crystal  symmetry  system  theory  result
hafnium tantalum nitride (Hf₃TaN₄)  Pmm2  +2.25% uniaxial deformation along [100]  DFT-r2SCAN  electron-phonon mass enhancement parameter λ 0.565; electron mean free path at 300 K 5.216 nm
NiAgO2  P2/m  -  DFT-HSE06  E_f -0.6 eV/atom